Q: What does vdW-DF-cx give for Nb4Pt5Sn5 (P1, #1)?
A: The calculated largest E_g near the Fermi energy is 0.754 eV and the calculated energy gap between occupied and unoccupied states is 0.754 eV.

Task: estimate the PBEsol result for the (010) surface of CsVCl6 (C2/m) (13.8 Å film).
Answer: VBM depth below vacuum 7.04 eV